Simulation summary

compound	space group	case	method	remark	result
Ta$_{3}$NbC	P-1	neutral $\mathrm{V_{Ta}}$ (site 1 of 3), 30-atom host supercell	PBEsol	-	density of states within about 0.4 eV of the Fermi level 0.672 states/eV per atom
Fe6Ga2N	P4/mmm	Cr substituting for Fe (12-fold site), 1 in 24	r²SCAN+rVV10	doubtful: the run may have ended in a false, metastable or unconverged electronic or spin state	density of states within about 0.4 eV of the Fermi level 0.638 states/eV per atom; spin polarisation near the Fermi level -36.49 %; net spin moment of the cell 59.22 μB; largest spin moment on one atom 2.776 μB
Ca$_{2}$NiSn$_{2}$	C2/m	neutral $\mathrm{V_{Ni}}$, 30-atom host supercell	BLYP	-	density of states within about 0.4 eV of the Fermi level 0.564 states/eV per atom
FePd$_{2}$Ni$_{7}$	P2/m	$\mathrm{Co_{Pd}}$, site fraction 1/6	PBEsol	-	substitution energy -0.1 eV
Co$_{2}$PdNi	P-6m2	-	vdW-DF2	doubtful: it includes the strain energy of another functional's geometry	formation energy 0.2 eV/atom
thallium trichloride	C2/m	-	DD-r²SCANH	-	calculated band gap 4.6 eV
YIr4Ge6	I-42m	(001) surface, 8.9 Å film	r2SCAN	-	density of states within about 0.2 eV of the Fermi level 0.349 states/eV per atom
Sc$_{2}$PBi	R-3m	neutral $\mathrm{V_{P}}$, 28-atom host supercell	r²SCAN+D3(BJ)-ATM	-	density of states within about 0.4 eV of the Fermi level 0.390 states/eV per atom